DFT results

a mean-field microkinetic model on r²SCAN+rVV10//rev-vdW-DF2 (worse than guessing on published processes) run on thermal ALD of RuSi on Ru/Si-terminated CsCl-type RuSi(110) from Ru(chd)(CO)3, then SiH4, doses: 10 Pa for 2 s then 100 Pa for 10 s, with 5 s purges, chd: 1,3-cyclohexadiene (remark: this model missed its lab check; growth from the precursor alone may be false; the model has no sink for the precursor's carbon, so any that stays limits growth; unlimited, CVD-like growth from an endless supply of gas, off the film's composition, with solid C favoured) finished: net Ru growth per cycle (400 °C) = 0.46 atoms/nm², net Si growth per cycle (400 °C) = 0.69 atoms/nm²
a mean-field microkinetic model on RPBE//rev-vdW-DF2 (worse than guessing on published processes) run on thermal ALD of Ru on Ru(0001) from Ru(CH2CHCHCH2)(CO)3, then H2, doses: 10 Pa for 2 s then 100 Pa for 10 s, with 5 s purges (remark: this model missed its lab check; the precursor already loosens a ligand as it lands; the model has no sink for the precursor's carbon, so any that stays limits growth; no growth of Ru, with solid C favoured; that may be false, as this functional puts deposition too far uphill) finished: net Ru growth per cycle (100 °C) = 0.00 atoms/nm², net Ru growth per cycle (200 °C) = 0.00 atoms/nm²